DFT results

DFT-PBEsol run on (100) Ti5In2Sn surface [I4/mmm], d_slab = 4.1 Å finished: specific surface energy = 1.58 J m-2
DFT (LDA) run on (101) AgCu2Al2 surface [P4/mbm], d_slab = 10.3 Å (remark: doubtful: it includes the strain energy of another functional's geometry) finished: specific surface energy = 1.43 J m-2
MEAM (force field) run on (010) MnFe2Co3 surface [Cmmm], d_slab = 6.0 Å finished: specific surface energy = 2.12 J m-2
optB88-vdW run on michenerite (PdBiTe), (001) face, d_slab = 10.0 Å (remark: doubtful: it includes the strain energy of another functional's geometry) finished: specific surface energy = 0.59 J m-2
DFT-PBEsol run on (11-20) Y3AuZn2 surface [P-3m1], d_slab = 10.0 Å finished: specific surface energy = 1.12 J m-2
DFT-PBEsol run on (100) La5CoAu2 surface [Pbam], d_slab = 9.0 Å finished: specific surface energy = 0.74 J m-2
BEEF-vdW run on SrPdSb [P63/mmc], (11-20) surface, 9.0 Å film (remark: doubtful: it includes the strain energy of another functional's geometry) finished: specific surface energy = 0.80 J m-2
DFT-PBEsol run on (11-20) Cr4GeC2As surface [P-6m2], d_slab = 4.4 Å finished: specific surface energy = 2.27 J m-2
DFT-PBEsol run on (110) ordered Hf0.5Zr0.5Si surface [P4/mmm], d_slab = 8.0 Å finished: specific surface energy = 1.26 J m-2
DFT-PBEsol run on (100) Sc4SbTe3 surface [I4/mmm], d_slab = 11.6 Å finished: specific surface energy = 0.38 J m-2
mBEEF run on (010) zinc selenide surface [Pmmn], d_slab = 18.4 Å (remark: doubtful: it includes the strain energy of another functional's geometry) finished: specific surface energy = 0.21 J m-2 [experiment: ZnSe (F-43m): surface energy 0.6 J/m² ((110) face, fracture energy, fracture experiments)]
EAM (force field) run on (001) MoCo8 surface [I4/mmm], d_slab = 3.5 Å finished: specific surface energy = 2.10 J m-2
DFT-HSE06 run on (110) AuBi surface [Fm-3m], d_slab = 10.3 Å (remark: doubtful: it includes the strain energy of another functional's geometry) finished: specific surface energy = 0.55 J m-2
HISS run on ScAg8 [I4/mmm], (110) surface, 6.1 Å film (remark: doubtful: it includes the strain energy of another functional's geometry) finished: specific surface energy = 0.82 J m-2
DFT-PBEsol run on ZrMo3C2N2 [C2/m], (010) surface, 5.9 Å film finished: specific surface energy = 2.59 J m-2
DFT-PBEsol run on (100) V8Cr surface [I4/mmm], d_slab = 13.3 Å finished: specific surface energy = 2.74 J m-2
DFT-PBEsol run on (100) Ti3SnC surface [P4/mbm], d_slab = 11.8 Å finished: specific surface energy = 2.25 J m-2
DFT-r2SCAN run on (100) BaMgAgGe2 surface [I-4m2], d_slab = 6.8 Å finished: specific surface energy = 0.95 J m-2
DFT-r2SCAN run on (100) CoNi2Si6 surface [C2/m], d_slab = 3.8 Å finished: specific surface energy = 1.59 J m-2
DFT-r2SCAN run on (100) Co3Si surface [I4/mmm], d_slab = 7.1 Å (remark: doubtful: it includes the strain energy of another functional's geometry) finished: specific surface energy = 2.17 J m-2
PET-OMAD-S (machine-learned potential) run on (11-20) TiHf2NbC4 surface [R3m], d_slab = 8.0 Å finished: specific surface energy = 3.63 J m-2
DFT-HSE06 run on AuCu5Sn6 [R-3], (11-20) surface, 3.6 Å film (remark: doubtful: it includes the strain energy of another functional's geometry) finished: specific surface energy = 0.62 J m-2
DFT-HSE06 run on TiBi2 [I4/mcm], (101) surface, 4.5 Å film (remark: doubtful: it includes the strain energy of another functional's geometry) finished: specific surface energy = 0.60 J m-2
SevenNet-0 (machine-learned potential) run on (11-20) Nb2BAs surface [P63/mmc], d_slab = 6.7 Å finished: specific surface energy = 2.13 J m-2
DFT (LDA) run on (100) LaGa2Al4 surface [Cmmm], d_slab = 10.6 Å (remark: doubtful: it includes the strain energy of another functional's geometry) finished: specific surface energy = 1.03 J m-2
DFT (LDA) run on (110) ordered ZrIn0.5Al0.5 surface [P4/mmm], d_slab = 6.5 Å (remark: doubtful: it includes the strain energy of another functional's geometry) finished: specific surface energy = 1.68 J m-2
HISS run on Y4SnC2Bi [P-6m2], (11-20) surface, 5.4 Å film (remark: doubtful: it includes the strain energy of another functional's geometry) finished: specific surface energy = 1.33 J m-2
MACE-MPA-0 (machine-learned potential) run on (11-20) ordered Ta0.5Nb0.5W2 surface [P-3m1], d_slab = 9.0 Å finished: specific surface energy = 2.96 J m-2
DFT-r2SCAN run on AuAg5 [P-62m], (10-10) surface, 4.3 Å film finished: specific surface energy = 1.05 J m-2
DFT-r2SCAN run on Pd13Ni2 [P-1], (010) surface, 12.6 Å film finished: specific surface energy = 1.76 J m-2
HISS run on (001) Zr2BN surface [Cmcm], d_slab = 12.7 Å (remark: doubtful: it includes the strain energy of another functional's geometry) finished: specific surface energy = 2.77 J m-2
r2SCAN+rVV10 run on InMnF3 [C2/m], (100) surface, 21.6 Å film (remark: not the ground state; doubtful: it includes the strain energy of another functional's geometry) finished: specific surface energy = 0.33 J m-2